Formula & Space group & Case & Functional & Remark & Result \\
\hline
Be/F co-substituted anatase TiO₂ with 1 Be on the Ti sublattice and 2 F on the O sublattice per 8 f.u. & - & space group P1, fully optimized lattice, most stable atomic arrangement found & PBEsol & not checked against measurements & lowest zone-center optical phonon (24-atom cell, no LO-TO splitting) 72 cm-1; highest zone-center optical phonon (24-atom cell, no LO-TO splitting) 953 cm-1 \\
CO adsorbed at the fluorinated (1̄11) face of monoclinic ZrO₂, 18.0 F per square nanometre & - & molecular adsorbate, areal density 0.75 nm⁻² & ωB97M-V//r2SCAN+rVV10 & not checked against measurements; the surface is metastable, as it has a lower form & adsorption energy (negative if bound) -0.37 eV \\
CH₃NC(CH₃)NCH adsorbed on the Ru(0001) surface & - & - & RPBE//rev-vdW-DF2 & the same calculation in rev-vdW-DF2 missed its lab check & formation energy (against CH4(g), NH3(g) and H2(g)) 5.40 eV \\
the aqueous cleavage of the Zr-O bond of Zr(OH)3-OZr(OH)3 (a cluster model of ZrO2) by water (helped by NH3) & - & 3 further explicit waters, etchant at 1 mol/L, hydrolysis & ωB97M-V/SMD//B3LYP-D4 & this method missed its lab check; in ωB97M-V/SMD it lies below a neighboring minimum, so is no barrier from that side; includes the metal's uptake of water; the metal may hold too few waters; forms with a further bridge, which can be much lower, were left out & Gibbs energy of the transition state relative to the separated reactants (Zr-O breaks, 25 °C) -18.6 kJ/mol \\
V_O with added F near the a-HfO₂/a-In₃GaZn₂O₈ interface & - & z = 5.1 Å into amorphous HfO₂, with z = 0 at interface 1 & r²SCAN & one site in one model; shallow levels aren't counted & stable charge across the gap of amorphous In3GaZn2O8 1 e \\
β-Si₃N₄ & - & Mn_{Si} defect, charge -2, spin 5/2, about Cs symmetry, nucleus: Si with 4 N at 1.64 to 1.75 Å, 3.1 Å from the atom with the most spin & PBEsol on HSE06 geometries & the isotropic part lacks core polarization & isotropic ²⁹Si hyperfine coupling a -3.50 MHz; axial ²⁹Si hyperfine coupling b (A∥ = a + 2b) -0.40 MHz \\
diamond cubic Si & Fd-3m & Cu on Si's site, charge -2, spin 1/2, about Cs symmetry, nucleus: Cu with 4 Si at 2.27 to 2.31 Å, part of the defect, 2.31 Å from the atom with the most spin & HSE06 & transition-metal guests' couplings missed their lab check; the orbital term is left out, and may be large & axial ⁶³Cu hyperfine coupling b (A∥ = a + 2b) 66.4 MHz \\
LaIr₂B₂C & I4/mmm & crystal structure from r2SCAN & PBEsol + Boltzmann transport with a constant mean free path & the same calculation in r2SCAN missed its lab check & apparent carrier density from the size of the mean Hall coefficient at 295 K 1.96 ×10²² cm⁻³; Hall mobility at 295 K per nm of mean free path 2.51 cm²/(V s) \\
inverse perovskite Sc₃AlC & - & crystal structure from r2SCAN & r2SCAN + Boltzmann transport with a constant mean free path & this method missed its lab check; its Fermi surface is small, so slight doping could change this greatly & apparent carrier density from the size of the mean Hall coefficient at 295 K 0.0624 ×10²² cm⁻³; Hall mobility at 295 K per nm of mean free path 6.10 cm²/(V s) \\
Ni-site Si at the commensurate NiAl(110)/TaN(0001) heterointerface, with TaN in the WC structure type and Ta-terminated & - & 1 solute per 1.51 nm², 13:20 surface unit cell match, twist angle 16.1°, TaN strain 1.5% and -0.6% & r²SCAN & not checked against measurements; an idealized interface, with no sites tried inside the TaN; the host has moments that may be an artifact; the conductor would break within itself first & free-surface segregation energy from a substitutional site in bulk NiAl (negative if bound) (solute on the TaN fracture surface) -1.78 eV \\
free pair of neutral selenium and tellurium atoms & - & lowest state identified, spin-unrestricted SCF & scalar-relativistic LDA & unlike r2SCAN's & net number of unpaired spins (0.35 Å apart) 2; net number of unpaired spins (0.4 Å apart) 2; net number of unpaired spins (0.5 Å apart) 2; net number of unpaired spins (0.6 Å apart) 2 \\
SiCl2I adsorbed on Si-terminated C54-TiSi2(111) & - & - & rev-vdW-DF2 & this method missed its lab check & formation energy (against HCl(g), SiH4(g), HI(g) and H2(g)) -3.33 eV \\
ZnTe & - & Siᵢ defect & G0W0@r2SCAN + r2SCAN+rVV10 relaxation energies & a lower state may be missing; spin-orbit coupling matters here, and is left out; a charge may not be stable; not converged with the cell's size; not checked against measurements & transition level above valence band (0/-1) 1.97 eV; transition level above valence band (-1/-2) 2.06 eV \\
a-InGaO (In:Ga = 1:2) & - & Ga atom (neighbours O at 1.88, 1.94, 1.94, 1.97 and 1.98 Å; nearest metal In at 3.01 Å; 3.2 Å from the defect) at interstitial H (charge +1; as a hydroxyl; nearest metals Ga at 2.3 Å, In at 2.5 Å, Ga at 2.7 Å, Ga at 2.8 Å and In at 3.1 Å) & HSE06 ΔSCF on r2SCAN geometries & not checked against measurements; a learned potential made the glass; without the cell's charged background, about 0.2 eV higher per unit of positive charge & core-level Ga 2p binding-energy shift (relative to its element's mean in the defect-free film) -0.12 eV \\
the gas-phase dissociative electron attachment e⁻ + TiCl2I → TiCl2 + I⁻ & - & - & r2SCAN-D4//ωB97X-D3(BJ) & not checked against measurements & thermochemical threshold energy at 0 K 0.22 eV \\
wurtzite AlN & P63mc & C on N's site, charge -1, atom: N with 4 Al at 1.87 to 1.92 Å, 3.1 Å from the defect & PBEsol ΔSCF on r2SCAN geometries & such values missed their lab check & core-level N 1s binding-energy shift (relative to the perfect crystal) -0.60 eV \\
L12 Mg3In & Pm-3m & - & HSE06 & not checked against measurements & product ρλ of resistivity and mean free path (constant mean free path) 9.33 ×10⁻¹⁶ Ω m² \\
a-InGaZnO₄ cooled at a rate of 270 × 10¹² K/s & - & O atom (bonded to 3 In and 1 Ga at 1.98 to 2.25 Å), non-defective cell, melt-quench realization 5 & r²SCAN & such values missed their lab check; a learned potential made the glass; the sign means little, as η is near 1 & quadrupole coupling C_Q of ¹⁷O 1.06 MHz; field-gradient asymmetry η 0.97 \\
amorphous Al2O3 with 7.2 OH per nm² & - & H2 adsorbed on a full inhibitor layer of trichloro(propyl)silane (bound by Si(nPr)Cl3 + H* → SiC3H7Cl2* + HCl; 2.7 per nm²), 1.11 nm² cell, gas at 10 Pa & transition-state theory on rev-vdW-DF2//r2SCAN+rVV10 & r2SCAN+rVV10 missed its lab check on layers' densities and losses; one patch of a glass that a learned potential made; the slab has a lower form & log10 of the equilibrium fractional coverage by the intact molecule, ignoring reactions (250 °C) -7.2 \\
ligand exchange reaction [Au(H₂O)₄]³⁺ + C₅H₇O₂⁻ → [Au(C₅H₇O₂)(H₂O)₃]²⁺ + H₂O in water & - & ligand, in any protonation state: acetylacetonate & ωB97M-V/SMD//B3LYP-D4 with 12 explicit outer waters plus a DLPNO-CCSD(T) correction found without them & the same calculation in ωB97M-V/SMD missed its lab check; the method's mean absolute error on like measurements is 2.3 log units & log10 of the binding constant at 25 °C 27.8 \\
the aqueous cleavage of the Si-O bond of Si(OH)2(O⁻)-OSiH3 (a cluster model of SiO2 in an alkali) by acid hydrolysis with H3O⁺ & - & 3 further explicit waters, etchant at 1 mol/L, associative path & PBE0-D3(BJ)/SMD//B3LYP-D4 & this method missed its lab check; the change with temperature is unreliable & log10 of the Eyring rate per bond in s⁻¹ (80 °C, 1 mol/L of etchant) 1.7; log10 of the Eyring rate per bond in s⁻¹ (160 °C, 1 mol/L of etchant) 3.4 \\
Σ21 (111) twist grain boundary in fcc Rh & - & - & PBEsol + Landauer transport & the same calculation in r2SCAN missed its lab check & specific resistance 0.285 fΩ m²; mean electron reflection probability 38.5 %; Landauer conductance per area 1.353 ×10¹⁵ S/m² \\
the gas-phase dissociation Ru(allyl)Br(CO) → Ru(allyl)Br + CO & - & - & B2GP-PLYP-D3(BJ)//ωB97X-D3(BJ) & not checked against measurements & bond dissociation energy at 0 K 2.37 eV \\
bare molybdenum(110) & - & reaction MoCl5 → MoCl4* + Cl* at a full inhibitor layer of 3-hexyne (bound by hexyne → C6H9* + ½ H2; 3.3 per nm²), less one molecule per cell,, slab cell with a surface area of 1.54 nm² & rev-vdW-DF2//r2SCAN+rVV10 & not checked against measurements; an unconfirmed saddle & transition-state energy (relative to the separated reactants) -4.21 eV; activation barrier (from the adsorbed state) 0.28 eV \\
free-standing (001) slab of nonpolar orthorhombic (Pbcn) HfO₂ with 2 cation layers & - & Miller indices referred to a 4.9 × 5.7 × 5.2 Å cell, clean surface & one-shot HSE06 on r2SCAN+rVV10 orbitals and geometries & not checked against measurements & energy of the crystal that it was cut from relative to the bulk monoclinic (P21/c) phase 65.4 meV per cation \\
Si₄O₅N₂ in non-crystalline form & - & reaction Si-N + NH3 → Si-NH2 + H-N of one molecule with one Si-N bond, one representative 1.71 Å bond, attacked Si coordinated by 1 O and 3 N, leaving N by 3 Si at 113° and 119° to that bond & r2SCAN+rVV10 & not checked against measurements; a learned potential made the glass; other bonds change too & energy of the molecule beside the bond before it reacts (relative to the free gas and the empty glass) -0.55 eV \\
Pt(111), with a quarter layer of O in fcc hollows (2×2) & - & band of the symmetric Pt-O stretch of O bonded to three Pt (4 modes per cell), A_cell = 1.1 nm² & rev-vdW-DF2 & not checked against measurements & infrared intensity (per cell, field normal to the surface) 11 km/mol \\
free pair of neutral sodium and strontium atoms & - & pair energy minus the sum of the isolated-atom energies, lowest state found & scalar-relativistic PBE0 & not checked against measurements & interaction energy (3 Å apart) 0.167 eV; interaction energy (3.25 Å apart) -0.095 eV; interaction energy (3.5 Å apart) -0.225 eV \\
MeOH adsorbed on hydroxylated wurtzite ZnO(10-10), with 3.0 terminal OH, 3.0 bridging OH and 3.0 H2O per nm² & - & molecular adsorbate, areal density 0.75 nm⁻² & HSE06-D3//r2SCAN+rVV10 & not checked against measurements & adsorption energy (negative if bound) -0.69 eV \\
e + GaH₂(PH₃) → H + GaH(PH₃)+ + 2e (dissociative ionization, gas phase) & - & - & PBE0-D3(BJ)//ωB97X-D3(BJ) & not checked against measurements & thermochemical threshold energy at 0 K 9.15 eV \\
[Cu(C₂H₈N₂)₂(H₂O)]²⁺ in aqueous solution & - & square pyramidal, doublet, ligand bound by 4 amine N; ligand, in any protonation state: ethylenediamine & B3LYP-D4/C-PCM with 12 explicit outer waters & - & mean bond length from Cu to the ligand's amine N 2.045 Å; mean bond length from Cu to water 2.382 Å; number of hydrogen bonds donated to the outer waters 9; number of hydrogen bonds accepted from the outer waters 1 \\
amorphous In-Ga-Zn oxide (In:Ga:Zn = 2:1:2) & - & O atom (of a hydroxyl; neighbours Zn at 2.09 Å (which has 4 O), In at 2.19 Å (6 O), In at 2.20 Å (6 O); H at 0.998 Å; 1.0 Å from the defect) at interstitial H (charge +1; as a hydroxyl; nearest metals In at 2.6 Å, Zn at 2.7 Å, In at 2.7 Å, In at 2.7 Å and In at 2.8 Å), 1 eV broadening, energy scale calibrated to ZnO's measured peak & LAK with a full core hole on r2SCAN geometries & such values missed their lab check; a learned potential made the glass & onset of the O K-edge absorption (where the cross-section reaches 0.25 Mb) 533.31 eV; centroid of the O K-edge absorption (over 528 to 548 eV) 539.50 eV; peak energy of the O K-edge absorption (1st of 2 peaks) 535.4 eV; peak energy of the O K-edge absorption (2nd of 2 peaks) 539.3 eV \\